Ga6PN5 (P31m, no. 157)
functional: r²SCAN
conduction-band effective mass: 0.17 m0

HfTiZr2O8 (P-42m, no. 111)
functional: GGA-PBE
remark: doubtful
conduction-band effective mass: 2.22 m0

SbPO4 (P21/m), sheet, 2 layers
functional: r2SCAN+rVV10
remark: doubtful
conduction-band effective mass: 3.77 m0

Na3AgO2 (R-3c, no. 167)
functional: PBEsol+U
conduction-band effective mass: 0.65 m0

Cs2TeBr3Cl3 (Fmm2, no. 42)
functional: r²SCAN
conduction-band effective mass: 0.51 m0

Tl3NSe2S (Cm, no. 8)
functional: GGA-PBE
remark: doubtful: the gap is so narrow that the bands may be inverted
conduction-band effective mass: 0.47 m0

Al2B4PN5 (C222, no. 21)
functional: r2SCAN+rVV10
remark: doubtful
conduction-band effective mass: 0.39 m0

SrBaPbF6 (P3m1, no. 156)
functional: GGA-PBEsol
conduction-band effective mass: 0.71 m0

Sr3ZrHf2O9 (Cmmm, no. 65)
functional: mBJ
conduction-band effective mass: 0.64 m0

Hf2Zr4Ni3Pt3Ge6 (P-4m2)
functional: r²SCAN
conduction-band effective mass: 0.62 m0

Sc3InGa2N6 (P2/m, no. 10)
functional: GGA-PBEsol
conduction-band effective mass: 0.33 m0

LiAg3Br4 (C2/m)
functional: GGA-PBE
conduction-band effective mass: 0.23 m0

Sn3ZnO4 (Pmm2, no. 25)
functional: LDA
conduction-band effective mass: 0.49 m0

Mg3Zn2HgO6 (C2, no. 5)
functional: GGA-PBEsol
conduction-band effective mass: 0.21 m0

Al4Te2SeS, sheet
functional: GGA-PBEsol
conduction-band effective mass: 0.44 m0

CdTeMoO6 (P-421m), sheet, 1 layer
functional: r2SCAN+D3(BJ)
conduction-band effective mass: 1.06 m0

Ca2CrMoO8 (I-4m2, no. 119)
functional: r²SCAN
remark: doubtful
conduction-band effective mass: 2.08 m0

ZrSiGeO6 (P2)
functional: GGA-PBEsol
conduction-band effective mass: 0.75 m0

trigonal K3NaSe2O8
functional: r²SCAN
conduction-band effective mass: 0.56 m0

SnCN2H5I2Br (Pm, no. 6)
functional: PBEsol+D3
conduction-band effective mass: 0.39 m0

SnTiO4 (P312, no. 149)
functional: GGA-PBEsol
conduction-band effective mass: 1.88 m0

Hf4S4Te3Se (P1, no. 1)
functional: r2SCAN+D3(BJ)
remark: doubtful: the gap is so narrow that the bands may be inverted
conduction-band effective mass: 0.53 m0

MgSiO3 (C2/m)
functional: GGA-PBEsol
conduction-band effective mass: 0.42 m0

InAlO3 (R3c)
functional: GGA-PBE
conduction-band effective mass: 0.27 m0

Sc2O3 (Pbcn, no. 60)
functional: r²SCAN
conduction-band effective mass: 1.42 m0

BaSrHfSnO6 (I-4, no. 82)
functional: LDA
conduction-band effective mass: 0.38 m0

CuI-V, sheet, thickness of 2 layers
functional: PBE+D3(BJ)
conduction-band effective mass: 0.27 m0

BaSnF4 (P4/nmm)
functional: r2SCAN+D3(BJ)
conduction-band effective mass: 0.64 m0

Ga2Al3AsSb4 (R3m, no. 160)
functional: PBEsol+D3
conduction-band effective mass: 0.10 m0

Ga3Al3Sb3BiAs2 (Cm, no. 8)
functional: GGA-PBE
remark: doubtful: the gap is so narrow that the bands may be inverted
conduction-band effective mass: 0.02 m0

ordered MoSe1.25S0.75 (Cm, no. 8), sheet, thickness of 2 layers
functional: r2SCAN+D3(BJ)
conduction-band effective mass: 0.52 m0

Ag4Al3GaO8 (R-3m, no. 166)
functional: WC
conduction-band effective mass: 0.43 m0